DFT results

Crystal & Theory & Remark & ΔE_rxn (species adsorbed separately) [eV] \\
\hline
reaction Al(CH3)* + H* → Al* + CH4* on Al/Rh-terminated RhAl(110) & RPBE//rev-vdW-DF2 & this method puts whole depositions too far uphill & 0.71 \\